rhombohedral Nb3 W1 (space group R-3m) by DFT-PBEsol → volume per atom 16.9 A^3/atom
Ir4GeSi (space group R-3m) by optB86b-vdW → density of states within about 0.2 eV of the Fermi energy 0.884 states/eV per atom